First-principles data

crystal, symmetry, system, method, energy of substitution [eV]
CdHg6SeTe6, Imm2, "In(Hg) center (site 1 of 3), on 1 of 12 sublattice sites", r²SCAN, -0.12